Simulation summary

We ran DFT (LDA) on PdV2S2Se4 (#12) (remark: doubtful: it includes the strain energy of another functional's geometry) and found that its E_form is -0.68 eV atom⁻¹.

We ran r2SCAN+rVV10 on TaMo3ReS10 (#8) (remark: doubtful: it includes the strain energy of another functional's geometry) and found that its E_form is -1.04 eV atom⁻¹.

When TaV5Cr2 (#139) is calculated with DFT-r2SCAN, the E_form is 0.07 eV atom⁻¹.

When Sn2HgBi2 (#2) is calculated with DFT-r2SCAN (remark: doubtful: it includes the strain energy of another functional's geometry), the E_form is 0.13 eV atom⁻¹.

We ran SCAN+rVV10 on Ba2MgAu (#123) (remark: doubtful: it includes the strain energy of another functional's geometry) and found that its E_form is -0.44 eV atom⁻¹.

We ran DFT-HSE06 on ZrNi4P2 (#136) (remark: doubtful: it includes the strain energy of another functional's geometry) and found that its E_form is -0.86 eV atom⁻¹.

When ordered AlP0.625As0.375 (#8) is calculated with DFT-r2SCAN, the E_form is -0.69 eV atom⁻¹.

When cesium silver bismuth chloride (#87) is calculated with SG4 (remark: doubtful: it includes the strain energy of another functional's geometry), the E_form is -1.30 eV atom⁻¹.

When CoNi4 (#87) is calculated with MACE-MPA-0 (machine-learned potential), the E_form is 0.00 eV atom⁻¹.

When Mn2Fe4CoNi4Pd (Pmm2) is calculated with DFT-HSE06 (remark: doubtful: it includes the strain energy of another functional's geometry), the E_form is -0.06 eV atom⁻¹.

When Co3AlSi5 (#15) is calculated with OFR2 (remark: doubtful: it includes the strain energy of another functional's geometry), the E_form is -0.46 eV atom⁻¹.

We ran DFT-r2SCAN on BaCo2B2 (I4/mmm) and found that its E_form is -0.23 eV atom⁻¹.